r2SCAN+rVV10 run on M-phase (P21/c) HfO2 (001) film with 6 layers of metal ions and vacuum on both sides, with 1 HF taken up on each face per 26 Å² cell (remark: not checked against measurements) finished: mean cation–OH bond distance for 2-fold coordinated OH at the surface = 2.16 angstrom, mean Bader charge qB of surface OH species shared by 2 metal centres = -0.68 e